Computed values

Compound	Case	Functional	Remark	⁶⁷Zn NQCC (C_Q) [MHz]
InGaZnO$_{4}$ (amorphous, low density, 5.24 g/cm³)	Zn atom (bonded to 5 O at 1.99 to 2.19 Å) (the lower in coupling of 2 such), defect-free, quenched sample 5	HSE06 on r2SCAN geometries	such values missed their lab check; a learned potential made the glass	-17.3
In-Ga-Zn oxide (amorphous, 3:1:2 metal atomic ratio)	Zn atom (bonded to 4 O; 2.90 Å from the defect) at interstitial H (charge -1; as a hydroxyl; nearest metals Zn at 2.3 Å, Zn at 2.5 Å, In at 2.8 Å, In at 2.8 Å and Zn at 2.9 Å)	LAK on r2SCAN geometries	such values missed their lab check; a learned potential made the glass; it may ionize in a larger cell; metals trap two of the electrons, and in HSE06 such forms are almost never as stable as charge +1	-14.7